Relaxed structures from a DFT study of the reaction H2 → H* + H* (dissociative adsorption) on bare rutile TiO2(110)

They can include metastable forms and reference structures, such as a clean host or a free molecule. Learned potentials proposed many of the starting structures, and made any amorphous part.

A slab (H14O78Ti36), relaxed in r2SCAN+rVV10 with the first 54 atoms held:
128
Lattice="10.9719 0 0 3.3121 10.4601 0 0 0 25" pbc="T T F"
H 0.693 0.504 6
H 3.074 2.247 6
H 5.455 3.991 6
H 7.835 5.734 6
H 10.216 7.477 6
H 12.597 9.221 6
H 6.201 1.511 6.433
O 2.484 1.582 6.391
O 4.865 3.325 6.391
H 8.581 3.255 6.433
H 10.962 4.998 6.433
O 7.245 5.068 6.391
H 2.371 6.741 6.433
O 9.626 6.812 6.391
H 4.751 8.485 6.433
O 12.007 8.555 6.391
H 7.132 10.228 6.433
O 3.415 10.299 6.391
O 6.676 0.872 7.001
O 9.057 2.615 7.001
O 11.438 4.358 7.001
O 2.846 6.102 7.001
O 5.227 7.845 7.001
O 7.608 9.588 7.001
Ti 0 0 8.27
Ti 5.486 0 8.27
O 9.032 0.152 8.27
O 4.321 1.591 8.27
Ti 2.381 1.743 8.27
Ti 7.867 1.743 8.27
O 11.413 1.895 8.27
O 6.701 3.335 8.27
Ti 4.761 3.487 8.27
Ti 10.247 3.487 8.27
O 2.821 3.639 8.27
O 9.082 5.078 8.27
Ti 1.656 5.23 8.27
Ti 7.142 5.23 8.27
O 5.202 5.382 8.27
O 11.463 6.821 8.27
Ti 4.037 6.973 8.27
Ti 9.523 6.973 8.27
O 7.583 7.125 8.27
O 2.871 8.565 8.27
Ti 6.417 8.717 8.27
Ti 11.903 8.717 8.27
O 9.963 8.869 8.27
O 5.252 10.308 8.27
O 6.676 0.872 9.538
O 9.057 2.615 9.538
O 11.438 4.358 9.538
O 2.846 6.102 9.538
O 5.227 7.845 9.538
O 7.608 9.588 9.538
O 2.402 1.73 10.311
O 4.78 3.47 10.308
O 7.164 5.217 10.306
O 9.544 6.96 10.308
O 11.924 8.702 10.306
O 3.337 10.449 10.308
Ti 1.238 0.832 11.478
Ti 3.61 2.57 11.478
Ti 5.993 4.314 11.462
O 4.814 5.921 11.55
Ti 8.376 6.059 11.468
Ti 10.757 7.803 11.468
Ti 13.14 9.548 11.462
O 8.645 0.692 11.55
O 4.741 1.028 11.568
O 11.025 2.436 11.555
O 7.121 2.772 11.563
O 2.433 4.178 11.555
O 9.501 4.516 11.563
O 11.883 6.26 11.564
O 7.195 7.664 11.551
O 3.292 8.002 11.563
O 9.577 9.408 11.551
O 5.672 9.745 11.567
Ti 6.712 0.834 11.686
Ti 9.092 2.577 11.686
Ti 11.472 4.322 11.687
Ti 2.881 6.065 11.686
Ti 5.263 7.807 11.686
Ti 7.643 9.55 11.687
O 4.78 3.483 12.841
O 7.157 5.223 12.845
O 9.538 6.966 12.846
O 11.918 8.71 12.845
O 3.322 10.451 12.841
O 2.396 1.736 12.857
O 6.703 0.848 13.529
O 9.077 2.595 13.529
O 11.457 4.343 13.529
O 2.869 6.084 13.529
O 5.251 7.82 13.529
O 7.635 9.561 13.529
Ti 4.781 3.475 14.635
Ti 7.16 5.217 14.639
Ti 9.541 6.96 14.641
Ti 11.923 8.704 14.639
Ti 3.33 10.446 14.635
Ti 2.4 1.73 14.667
O 4.32 1.62 14.94
O 5.237 10.325 14.939
O 9.079 0.095 14.968
Ti 7.886 1.729 15.016
O 11.453 1.837 14.953
O 6.694 3.362 14.956
Ti 10.264 3.474 15.013
O 2.876 3.591 14.952
O 9.074 5.104 14.96
Ti 1.675 5.218 15.013
O 5.254 5.329 14.968
O 11.452 6.846 14.96
Ti 4.056 6.959 15.016
O 7.634 7.071 14.973
O 2.859 8.588 14.956
Ti 6.437 8.699 15.013
O 10.011 8.812 14.973
Ti 8.82 10.445 15.013
O 6.691 0.862 16.078
O 9.076 2.602 16.078
O 11.466 4.332 16.078
O 2.864 6.088 16.077
O 5.243 7.836 16.078
O 7.614 9.592 16.078
H 2.643 1.417 17.074
H 2.19 2.017 17.091

A slab (H14O78Ti36), relaxed in r2SCAN+rVV10 with the first 54 atoms held:
128
Lattice="10.9719 0 0 3.3121 10.4601 0 0 0 25" pbc="T T F"
H 0.693 0.504 6
H 3.074 2.247 6
H 5.455 3.991 6
H 7.835 5.734 6
H 10.216 7.477 6
H 12.597 9.221 6
H 6.201 1.511 6.433
O 2.484 1.582 6.391
O 4.865 3.325 6.391
H 8.581 3.255 6.433
H 10.962 4.998 6.433
O 7.245 5.068 6.391
H 2.371 6.741 6.433
O 9.626 6.812 6.391
H 4.751 8.485 6.433
O 12.007 8.555 6.391
H 7.132 10.228 6.433
O 3.415 10.298 6.391
O 6.676 0.872 7.001
O 9.057 2.615 7.001
O 11.438 4.358 7.001
O 2.846 6.102 7.001
O 5.227 7.845 7.001
O 7.608 9.588 7.001
Ti 0 0 8.27
Ti 5.486 0 8.27
O 9.032 0.152 8.27
O 4.321 1.591 8.27
Ti 2.381 1.743 8.27
Ti 7.867 1.743 8.27
O 11.413 1.895 8.27
O 6.701 3.335 8.27
Ti 4.761 3.487 8.27
Ti 10.247 3.487 8.27
O 2.822 3.639 8.27
O 9.082 5.078 8.27
Ti 1.656 5.23 8.27
Ti 7.142 5.23 8.27
O 5.202 5.382 8.27
O 11.463 6.821 8.27
Ti 4.037 6.973 8.27
Ti 9.523 6.973 8.27
O 7.583 7.125 8.27
O 2.871 8.565 8.27
Ti 6.417 8.717 8.27
Ti 11.903 8.717 8.27
O 9.964 8.869 8.27
O 5.252 10.308 8.27
O 6.676 0.872 9.538
O 9.057 2.615 9.538
O 11.438 4.358 9.538
O 2.846 6.102 9.538
O 5.227 7.845 9.538
O 7.608 9.588 9.538
O 2.402 1.73 10.311
O 4.779 3.471 10.308
O 7.164 5.218 10.306
O 9.544 6.96 10.308
O 11.924 8.703 10.306
O 3.337 10.449 10.308
Ti 1.238 0.832 11.477
Ti 3.611 2.569 11.478
Ti 5.994 4.313 11.462
O 4.814 5.922 11.55
Ti 8.375 6.059 11.469
Ti 10.759 7.8 11.468
Ti 13.14 9.547 11.462
O 8.645 0.692 11.55
O 4.74 1.028 11.567
O 11.025 2.436 11.555
O 7.121 2.772 11.562
O 2.434 4.179 11.554
O 9.501 4.516 11.563
O 11.882 6.259 11.563
O 7.195 7.664 11.551
O 3.291 8.002 11.563
O 9.576 9.409 11.551
O 5.672 9.745 11.567
Ti 6.713 0.832 11.686
Ti 9.091 2.579 11.687
Ti 11.473 4.32 11.688
Ti 2.883 6.064 11.687
Ti 5.262 7.808 11.686
Ti 7.644 9.55 11.687
O 4.78 3.483 12.841
O 7.158 5.223 12.845
O 9.538 6.966 12.846
O 11.919 8.709 12.845
O 3.323 10.451 12.841
O 2.396 1.736 12.857
O 6.702 0.85 13.529
O 9.077 2.597 13.529
O 11.456 4.344 13.529
O 2.867 6.085 13.529
O 5.249 7.822 13.529
O 7.635 9.562 13.529
Ti 4.781 3.475 14.635
Ti 7.16 5.217 14.639
Ti 9.541 6.961 14.641
Ti 11.922 8.704 14.639
Ti 3.328 10.447 14.635
Ti 2.399 1.729 14.667
O 4.321 1.62 14.939
O 5.236 10.325 14.938
O 9.078 0.096 14.967
Ti 7.885 1.73 15.016
O 11.454 1.838 14.954
O 6.694 3.363 14.958
Ti 10.264 3.475 15.014
O 2.876 3.591 14.954
O 9.073 5.105 14.961
Ti 1.675 5.219 15.014
O 5.254 5.33 14.967
O 11.452 6.846 14.961
Ti 4.056 6.961 15.016
O 7.633 7.072 14.972
O 2.859 8.589 14.957
Ti 6.437 8.701 15.012
O 10.011 8.813 14.972
Ti 8.819 10.446 15.012
O 6.691 0.862 16.078
O 9.076 2.602 16.078
O 11.465 4.333 16.078
O 2.864 6.089 16.078
O 5.244 7.837 16.077
O 7.613 9.593 16.078
H 2.646 1.397 17.087
H 2.197 1.999 17.085

A slab (H14O78Ti36), relaxed in r2SCAN+rVV10 with the first 54 atoms held:
128
Lattice="10.9719 0 0 3.3121 10.4601 0 0 0 25" pbc="T T F"
H 0.693 0.504 6
H 3.074 2.247 6
H 5.455 3.991 6
H 7.835 5.734 6
H 10.216 7.477 6
H 12.597 9.221 6
H 6.201 1.511 6.433
O 2.484 1.582 6.391
O 4.865 3.325 6.391
H 8.581 3.255 6.433
H 10.962 4.998 6.433
O 7.245 5.068 6.391
H 2.371 6.741 6.433
O 9.626 6.812 6.391
H 4.751 8.485 6.433
O 12.007 8.555 6.391
H 7.132 10.228 6.433
O 3.415 10.298 6.391
O 6.676 0.872 7.001
O 9.057 2.615 7.001
O 11.438 4.358 7.001
O 2.846 6.102 7.001
O 5.227 7.845 7.001
O 7.608 9.588 7.001
Ti 0 0 8.27
Ti 5.486 0 8.27
O 9.032 0.152 8.27
O 4.321 1.591 8.27
Ti 2.381 1.743 8.27
Ti 7.867 1.743 8.27
O 11.413 1.895 8.27
O 6.701 3.335 8.27
Ti 4.761 3.487 8.27
Ti 10.247 3.487 8.27
O 2.822 3.639 8.27
O 9.082 5.078 8.27
Ti 1.656 5.23 8.27
Ti 7.142 5.23 8.27
O 5.202 5.382 8.27
O 11.463 6.821 8.27
Ti 4.037 6.973 8.27
Ti 9.523 6.973 8.27
O 7.583 7.125 8.27
O 2.871 8.565 8.27
Ti 6.417 8.717 8.27
Ti 11.903 8.717 8.27
O 9.964 8.869 8.27
O 5.252 10.308 8.27
O 6.676 0.872 9.538
O 9.057 2.615 9.538
O 11.438 4.358 9.538
O 2.846 6.102 9.538
O 5.227 7.845 9.538
O 7.608 9.588 9.538
O 2.404 1.73 10.298
O 4.791 3.481 10.299
O 7.161 5.221 10.3
O 9.535 6.956 10.299
O 11.924 8.702 10.299
O 3.335 10.445 10.307
Ti 3.626 2.633 11.423
Ti 10.697 7.808 11.424
O 8.639 0.688 11.535
Ti 1.223 0.863 11.467
O 11.032 2.439 11.535
O 2.428 4.185 11.541
O 9.572 9.417 11.541
Ti 13.109 9.566 11.466
Ti 6.687 0.863 11.604
O 4.748 1.03 11.558
O 7.123 2.756 11.562
Ti 11.451 4.35 11.605
Ti 6.031 4.388 11.557
O 9.518 4.509 11.561
O 4.8 5.933 11.558
Ti 8.297 6.044 11.557
O 11.88 6.252 11.558
O 7.189 7.683 11.559
O 3.288 8.002 11.567
O 5.673 9.748 11.567
Ti 9.08 2.591 11.692
Ti 2.866 6.088 11.679
Ti 5.246 7.831 11.683
Ti 7.626 9.572 11.679
O 0.01 -0.001 12.843
O 2.395 1.737 12.84
O 4.761 3.482 12.837
O 7.163 5.216 12.815
O 9.542 6.982 12.837
O 11.917 8.711 12.84
O 6.707 0.852 13.521
O 9.099 2.568 13.524
O 11.458 4.331 13.52
O 2.855 6.085 13.539
O 5.241 7.838 13.539
O 7.631 9.583 13.54
Ti 0.005 0.006 14.635
Ti 2.407 1.733 14.625
Ti 4.786 3.481 14.627
Ti 9.533 6.957 14.627
Ti 11.917 8.698 14.625
O 4.304 1.614 14.95
Ti 7.791 1.657 14.89
O 6.68 3.321 14.905
Ti 10.363 3.541 14.891
O 9.114 5.103 14.904
O 11.458 6.853 14.95
O 9.073 0.119 14.962
O 11.444 1.854 14.962
O 2.862 3.588 14.963
Ti 1.715 5.243 15.008
Ti 7.159 5.219 15.03
O 5.225 5.32 14.974
Ti 4.059 6.979 15.012
O 7.647 7.093 14.973
O 2.858 8.603 14.963
Ti 6.418 8.706 15.012
O 10.011 8.823 14.965
O 5.231 10.341 14.962
Ti 8.78 10.415 15.008
O 6.692 0.868 16.055
O 9.046 2.642 16.119
O 11.448 4.351 16.055
O 2.864 6.105 16.088
O 5.244 7.833 16.084
O 7.611 9.581 16.089
H 7.292 5.04 16.725
H 8.645 3.189 16.808
